DFT results

r2SCAN+rVV10 predicts that Li6HgBi (P-6m2) has a magnetic moment per atom of 0.11 μB/atom.
r2SCAN predicts that Sr2Ca3Ge3 (I4cm) has a magnetic moment per atom of 0.00 μB/atom.
r2SCAN predicts that Cs2SbO2(AsO4) (No. 11) has a magnetic moment per atom of 0.00 μB/atom.
r2SCAN+rVV10 predicts that Sc2NbC2 (No. 156) has a magnetic moment per atom of 0.00 μB/atom.
r2SCAN+rVV10 predicts that beryllium fluoride (No. 92) has a magnetic moment per atom of 0.00 μB/atom.
r2SCAN+rVV10 predicts that Zr7Sb (No. 187) has a magnetic moment per atom of 0.00 μB/atom.
r2SCAN+rVV10 predicts that CdSnSb2 (P-4m2) has a magnetic moment per atom of 0.00 μB/atom.
r2SCAN predicts that TlAgTiTe3 (P21/m) has a magnetic moment per atom of 0.00 μB/atom.
PBEsol predicts that MgIr8 (I4/mmm) has a magnetic moment per atom of 0.00 μB/atom.
r2SCAN gives SrPtSb-type BaPtAs a magnetic moment per atom of 0.00 μB/atom.
r2SCAN gives NaLiAs2 (No. 14) a magnetic moment per atom of 0.00 μB/atom.
PBE gives TlPd2Te2 (I4/mmm) a magnetic moment per atom of 0.00 μB/atom.